Calculated properties

Au1 La1 Pd1 Y1 (space group F4̄3m, cubic) by DFT (PBEsol) (remark: without LO-TO splitting) → highest Γ-point phonon frequency 133 cm-1
Ba1 Hf1 S3 (space group R3̄c, rhombohedral) by DFT (PBEsol) (remark: without LO-TO splitting) → highest Γ-point phonon frequency 442 cm-1
Al2 In1 N6 Sc2 Y1 (space group Cm, monoclinic) by DFT (PBEsol) (remark: without LO-TO splitting) → highest Γ-point phonon frequency 666 cm-1
Li2 N2 Sn1 (space group P3̄m1, trigonal) by DFT (PBEsol) (remark: without LO-TO splitting) → highest Γ-point phonon frequency 572 cm-1
Nb8Ag (space group I4/mmm), +1% biaxial strain in the (001) plane by r2SCAN meta-GGA (remark: without LO-TO splitting) → highest Γ-point phonon frequency 222 cm-1
As2 Ga5 N2 Sb1 (space group R3m, rhombohedral) by DFT (PBEsol) (remark: doubtful: differences from other cells or methods may come from unequal k-meshes, smearings or other settings; without LO-TO splitting) → highest Γ-point phonon frequency 594 cm-1
Br2 Cl1 H1 Rb4 (space group P2/m, monoclinic), -2% strain applied along the [001] axis by HSE06 hybrid DFT (remark: without LO-TO splitting) → highest Γ-point phonon frequency 452 cm-1
Hf1 Te2 (space group I4/mmm, tetragonal) by r2SCAN+rVV10 (remark: without LO-TO splitting) → highest Γ-point phonon frequency 155 cm-1